Calculated properties

The Oᵢ-Oᵢ associate in alpha-quartz SiO₂ (charge 0, spin 1, about C1 symmetry, nucleus: O with 2 Si at 1.60 to 1.61 Å, 2.47 Å from the atom with the most spin) was studied in PBEsol on HSE06 geometries, where its ¹⁷O isotropic hyperfine coupling constant equals 1.73 MHz, its A_dip(¹⁷O) (A∥ = A_iso + 2A_dip) equals 0.41 MHz, its CQ(¹⁷O) equals -6.09 MHz and its atomic spin population (Voronoi partitioning) equals 0.004 electrons.